First-principles data

crystal; space group; theory; calculated bandgap energy [eV]
Ta2NiAu intermetallic; P4mm, no. 99; r²SCAN; 0.00
thallium plutonium oxide Tl4PuO5; I4/m, no. 87; r²SCAN; 0.80
C14H8Cu2N14; P21/c, no. 14; HSE06; 3.49
SnTe2S6; C2/m, no. 12; HSE06; 1.21